r2SCAN+rVV10 run on 1L MoSi₂N₄ on a Pb (100) electrode finished: work of adhesion W_adh for rigid separation = 0.291 J/m^2, monolayer–substrate separation = 3.56 Å, work function Φ of the contact = 3.92 eV, ΔE_vac on adding the sheet = -0.252 eV
r2SCAN+rVV10 run on Fm-3m PrH2(111) on Pm-3m RuAl(100) finished: ideal work of separation (W_sep) = 3.21 J/m^2, minimum distance across the interface d_min = 1.71 Å, Φ(PrH₂) − Φ(RuAl) = -1.56 eV
HSE06 with spin–orbit coupling run on Al₀.₁₈₇₅Ga₀.₈₁₂₅N/GaN heterojunction, strained to Al₀.₁₈₇₅Ga₀.₈₁₂₅N (0001) finished: CBM of GaN relative to Al₀.₁₈₇₅Ga₀.₈₁₂₅N = -0.202 eV, computed energy gap of Al₀.₁₈₇₅Ga₀.₈₁₂₅N = 3.60 eV, computed energy gap of GaN = 3.25 eV
r2SCAN+rVV10 run on TbAs (100)/InSe (0001) [P6₃/mmc] (remark: this method failed a lab check: work of separation) finished: ideal work of separation (W_sep) = 0.356 J/m^2
r2SCAN+rVV10 run on 1L InSe on a NiAl (110) electrode finished: work of adhesion W_adh for rigid separation = 0.380 J/m^2, monolayer–substrate separation = 3.05 Å, work function Φ of the contact = 4.86 eV, ΔE_vac on adding the sheet = -0.253 eV
TASK run on trigonal CuScS₂ [P3m1] finished: computed E_g,dir^TASK − E_g,fund^TASK = 0.60 eV
r2SCAN+rVV10 run on Pm-3m ThTe(111) on P63/mmc Nb2GaC(0001) finished: ideal work of separation (W_sep) = 2.78 J/m^2, minimum distance across the interface d_min = 2.92 Å, Φ(ThTe) − Φ(Nb₂GaC) = -1.51 eV
r2SCAN+rVV10 run on Cr₃C₂ (100)/Al₅C₃N (0001) (remark: this method failed a lab check: work of separation) finished: ideal work of separation (W_sep) = 2.24 J/m^2
r2SCAN run on hexagonal Hf₃C₂S [P6₃/mmc] finished: energy liberated by reaction with solid Al = 0.05 eV per Al atom, first-step mass gain due to Al uptake = 33.6 %
r2SCAN+rVV10 with HSE06 band edges run on monolayer PtSe2 on TiN(110) (remark: the sheet didn't stay whole; this method failed a lab check: a barrier's change between two contacts, against spectra) finished: Schottky barrier to the conduction band = 0.801 eV, Schottky barrier to the valence band = 0.940 eV
r2SCAN+rVV10 run on ThP (100)/Cu (100) finished: ideal work of separation (W_sep) = 2.09 J/m^2, minimum distance across the interface d_min = 2.52 Å, Φ(ThP) − Φ(Cu) = -1.76 eV
r2SCAN+rVV10 run on VTc (110)/GaP (110) (remark: this method failed a lab check: work of separation) finished: ideal work of separation (W_sep) = 3.17 J/m^2